Simulation summary

Compound; Space group; Case; Functional; Remark; Result
MnFe3Co; Imm2; (010) surface, 3.5 Å film; HSEsol; doubtful: the result may owe much to the strain of another method's geometry; net magnetic moment μ 3.02 μ_B/atom
Cu3 Sb1 Te4 (100) surface; No. 121; film thickness 9.0 Å; LDA; doubtful: the average over energy may be far from the value at the Fermi level itself, and can even change the other way; DOS near E_F (about ±0.2 eV) 0.676 states/eV per atom
CoAsTe; P213; (001) surface, 8.9 Å film; HSE; -; electron affinity 4.39 eV
Al1 Ba2 Zn2 (010) surface; No. 12; film thickness 9.9 Å; vdW-DF2; -; work function 2.99 eV